{"formula": "Sc3InGa2N6", "sg": "C2/m, No. 12", "xc": "GGA-PBE", "average volume per atom [Å³ per atom]": 11.3}
{"formula": "gallium monophosphide", "case": "(0001) film, about 13 Å thick, with B for the outermost Ga", "xc": "GGA-PBE", "density of states within about 0.2 eV of the Fermi energy [states/eV per atom]": 0.449}
{"formula": "CsCl-type RuSi", "sg": "Pm-3m", "xc": "GGA-PBEsol", "remark": "doubtful: it includes the strain energy of another functional's geometry", "formation energy per atom [eV/atom]": -0.71, "experiment": "RuSi (phase not stated): formation enthalpy = -15.9 kcal/mol (298 K)"}
{"formula": "LaMnSi2", "sg": "Cmcm, No. 63", "case": "neutral v(La), 32-atom cell", "xc": "GGA-PBEsol", "avg. 1NN radial relaxation around the defect (+ outward, − inward) [angstrom]": -0.040, "maximum host-atom displacement [angstrom]": 0.102}
{"formula": "Ti2N2ClBr", "sg": "Pmm2", "case": "sheet, 2 layers", "xc": "PET-MAD-S 1.6+D3(BJ) (machine-learned potential)", "energy of cleavage [J/m^2]": 0.29}
{"formula": "TaW2Mo", "sg": "Cmm2, No. 35", "xc": "PET-OMAD-S (machine-learned potential)", "remark": "without LO-TO splitting", "highest-frequency Γ mode without LO–TO splitting [cm^-1]": 227}
{"formula": "Sc2TiSiO7", "sg": "Cm", "xc": "SevenNet-0 (machine-learned potential)", "lowest Γ-point phonon frequency excluding acoustic modes (imaginary reported as negative) [cm^-1]": 127.1}
{"formula": "rh-indium sesquioxide", "xc": "SCAN", "calculated min. direct gap [eV]": 1.534, "experiment": "In2O3 (bixbyite, Ia-3): band gap = 2.9 eV"}